DFT results

HSE06 run on Zr-site La in an o-phase Hf0.5Zr0.5O2 capacitor with W(001) top and bottom electrodes, host: orthorhombic Hf0.5Zr0.5O2, site coordination: 7 O, separation from the outer electrode plane at interface 2: 8.1 Å, density: 7.5×10¹³ cm⁻² (remark: one site in one model) finished: formal charge state of the defect at the electrode's EF = -1 e, Bader electron transfer from the defect to the electrode = -0.25, minimum bond length at the La atom (La–O bond) = 2.23 Å, net atomic charge of La from Bader analysis = 2.20 e